With r2SCAN+rVV10, we obtain for the WS$_2$/PtSSe vdW heterojunction an interlayer binding energy per unit area of 16.1 meV Å⁻², an interlayer spacing of 3.47 Å and an interfacial dipole of -0.00501 eV.
Calculations on I-42d CuAlS2(110) on Fd-3m Si(100), fit 3 with r2SCAN+rVV10 with HSE06 band edges yield a valence-band offset (CuAlS$_2$ minus Si) of -1.15 eV and a conduction-band offset (CuAlS$_2$ minus Si) of 0.873 eV.
Calculations on SiH on SnSe2 with r2SCAN+rVV10 (remark: unreliable, as it has next to no gap) yield an interlayer binding energy per unit area of 8.21 meV Å⁻², an interlayer spacing of 2.72 Å and an interfacial dipole of -0.0826 eV.
With HSE06 with spin–orbit coupling, we obtain for the In$_{0.9375}$Ga$_{0.0625}$As/InP heterojunction, coherently strained to (001)-oriented AlAs$_{0.375}$Sb$_{0.625}$ a conduction-band offset (InP minus In$_{0.9375}$Ga$_{0.0625}$As) of 0.466 eV, a valence-band offset (In$_{0.9375}$Ga$_{0.0625}$As minus InP) of 0.417 eV, a theoretical band gap E$_g$ of In$_{0.9375}$Ga$_{0.0625}$As of 0.334 eV and a theoretical band gap E$_g$ of InP of 1.22 eV.
With r2SCAN+rVV10 with HSE06 band edges, we obtain for R3m MoS$_2$(0001) grown on Fd$\bar{3}$m Si(110), fit 3 a valence-band offset (MoS$_2$ minus Si) of -0.142 eV and a conduction-band offset (MoS$_2$ minus Si) of 0.153 eV.
Calculations on P4$_2$/mnm TaO$_2$(100) with a P6$_3$/mmc Re(0001) overlayer with r2SCAN+rVV10 yield a shortest interatomic distance across the interface of 2.07 Å and a work function of Re minus that of TaO$_2$ of 0.510 eV.
With r2SCAN+rVV10 with HSE06 band edges, we obtain for Pmn2$_1$ Cu$_2$MgSiS$_4$(110) grown on 4H SiC(10$\bar{1}$0) a valence-band offset (Cu$_2$MgSiS$_4$ minus SiC) of 0.504 eV and a conduction-band offset (Cu$_2$MgSiS$_4$ minus SiC) of 0.469 eV.
With r2SCAN+rVV10 with HSE06 band edges, we obtain for Fm$\bar{3}$m Pt(110) on Ia$\bar{3}$ AgSbF$_6$(110) (remark: this method failed a lab check: a barrier's change between two metals on one substrate) a Schottky barrier to the conduction band of 2.24 eV and a Schottky barrier to the valence band of 1.10 eV.
With r2SCAN+rVV10, we obtain for Fm$\bar{3}$m LiH(100) with a R32 Ni$_3$Se$_2$(10$\bar{1}$1) overlayer (remark: this method failed a lab check: work of separation) a W$_{sep}$ of 0.576 J m-2.
With r2SCAN+rVV10, we obtain for P$\bar{3}$1m Ta$_2$N(11$\bar{2}$$\bar{1}$) with a P$\bar{3}$m1 Ta$_2$C(01$\bar{1}$1) overlayer a W$_{sep}$ of 5.59 J m-2, a shortest interatomic distance across the interface of 2.16 Å and a work function of Ta$_2$C minus that of Ta$_2$N of 0.248 eV.
With r2SCAN+rVV10, we obtain for P4$_2$/mnm SnO$_2$(101) with a P6$_3$/mmc Hf(10$\bar{1}$1) overlayer a shortest interatomic distance across the interface of 1.99 Å and an interfacial dipole of -1.34 eV.
With r2SCAN+rVV10, we obtain for Pm$\bar{3}$m Ti$_3$InN(111) with a R$\bar{3}$m PtCoO$_2$(0001) overlayer, fit 4 a W$_{sep}$ of 6.81 J m-2, a shortest interatomic distance across the interface of 2.32 Å and a work function of PtCoO$_2$ minus that of Ti$_3$InN of 0.582 eV.
Calculations on the Y–Si(110) interface with r2SCAN yield a γ$_{int}$ of -2.94 J m-2.
Calculations on Fm$\bar{3}$m MgO(100) grown on I$\bar{4}$2d CuGaS$_2$(110) with r2SCAN+rVV10 with HSE06 band edges yield a valence-band offset (MgO minus CuGaS$_2$) of -1.48 eV and a conduction-band offset (MgO minus CuGaS$_2$) of 3.03 eV.
Calculations on P6$_3$/mmc TiSe(10$\bar{1}$0) with a P6$_3$/mmc NbSe$_2$(0001) overlayer with r2SCAN+rVV10 yield a W$_{sep}$ of 0.395 J m-2, a shortest interatomic distance across the interface of 2.87 Å and a work function of NbSe$_2$ minus that of TiSe of 1.77 eV.
Calculations on the Gd–BAs(001) interface with r2SCAN yield a γ$_{int}$ of -2.10 J m-2.
Calculations on Fm-3m KCl(110) on I-42d ZnSnSb2(110), fit 2 with r2SCAN+rVV10 with HSE06 band edges yield a valence-band offset (KCl minus ZnSnSb$_2$) of -4.26 eV and a conduction-band offset (KCl minus ZnSnSb$_2$) of 1.97 eV.
Calculations on P4$_2$/mnm MnF$_2$(110) with a P4$_2$/mnm CoF$_2$(110) overlayer with r2SCAN+rVV10 yield a W$_{sep}$ of 1.51 J m-2, a shortest interatomic distance across the interface of 1.97 Å and an interfacial dipole of 0.229 eV.
Calculations on intermetallic NaNd$_3$Pt$_8$ (space group R3m, No. 160) with r2SCAN yield a ρ of 14.65 g cm⁻³, a decomposition energy ΔE$_d$ (compound minus competing phases) of -4 meV per atom and a density of states at the Fermi level of 0.73 per eV per atom.
Calculations on Pnma PbBr$_2$(100) with a Fm$\bar{3}$m BaF$_2$(110) overlayer with r2SCAN+rVV10 yield a W$_{sep}$ of 0.178 J m-2, a shortest interatomic distance across the interface of 3.17 Å and an interfacial dipole of 0.108 eV.
With r2SCAN+rVV10, we obtain for P42/mnm MgF2(101) on I41/amd NbBO4(110) a W$_{sep}$ of 1.47 J m-2 and a shortest interatomic distance across the interface of 1.95 Å.
With r2SCAN, we obtain for BiMgCdInO$_6$ (space group R3, No. 146) a ρ of 7.33 g cm⁻³, a decomposition energy ΔE$_d$ (compound minus competing phases) of 10 meV per atom and a cohesive energy per atom of 4.10 eV atom⁻¹.
Calculations on the sodium copper tantalum oxide Na$_3$CuTa$_4$O$_{12}$ (space group P4$_2$/nmc, No. 137) with r2SCAN yield a formation energy of -2.73 eV atom⁻¹.
Calculations on Fm$\bar{3}$m Cs$_2$SnCl$_6$(110) with a Fm$\bar{3}$m Cs$_2$PbCl$_6$(110) overlayer, fit 2 with r2SCAN+rVV10 yield a W$_{sep}$ of 0.409 J m-2, a shortest interatomic distance across the interface of 3.64 Å and an interfacial dipole of -9.74e-06 eV.
With r2SCAN+rVV10, we obtain for Pnma SrCO$_3$(001) with a F$\bar{4}$3m ZnSe(110) overlayer a W$_{sep}$ of 0.485 J m-2, a shortest interatomic distance across the interface of 1.99 Å and an interfacial dipole of 1.83 eV.
With r2SCAN+rVV10, we obtain for P2/c InTaO$_4$(010) with a P4$_2$/mnm MgSb$_2$O$_6$(101) overlayer a shortest interatomic distance across the interface of 2.00 Å and an interfacial dipole of -0.419 eV.
Calculations on P3$_1$21 GeO$_2$(10$\bar{1}$1) with a P4$_2$/mnm ZnF$_2$(100) overlayer with r2SCAN+rVV10 yield a shortest interatomic distance across the interface of 1.76 Å.
Calculations on DyScRu$_4$Si$_2$C$_2$ (space group Amm2, No. 38) (partner: Cu(001)) with r2SCAN+rVV10 yield an adhesion energy per unit area on Cu(001) calculated with r2SCAN+rVV10 of 3.74 J m-2.
Calculations on intermetallic Pt$_3$InSn (space group R$\bar{3}$m, No. 166) (partner: GaN(10-10)) with PBEsol with HSE06's edges yield a Φ$_{Bn}$ on GaN(10$\bar{1}$0) (PBEsol, HSE06 band edges) of 1.68 eV and a Schottky barrier E$_F$ − E$_V$ at the junction with GaN(10$\bar{1}$0) (PBEsol + HSE06 band edges) of 1.52 eV.
Calculations on P4/nmm PrOCl(001) with a Fm$\bar{3}$m CaS(100) overlayer with r2SCAN+rVV10 yield a W$_{sep}$ of 0.721 J m-2, a shortest interatomic distance across the interface of 2.72 Å and an interfacial dipole of -0.562 eV.
Calculations on Im-3m Ta(110) on Fm-3m CoSi2(111) with r2SCAN+rVV10 yield a W$_{sep}$ of 4.38 J m-2, a shortest interatomic distance across the interface of 2.44 Å and a work function of Ta minus that of CoSi$_2$ of -0.246 eV.
Calculations on C2/m CuAl(001) on Fm$\bar{3}$m K$_2$Te(111) with r2SCAN+rVV10 with HSE06 band edges (remark: this method failed a lab check: a barrier's change between two metals on one substrate) yield a Schottky barrier to the conduction band of 0.525 eV and a Schottky barrier to the valence band of 2.26 eV.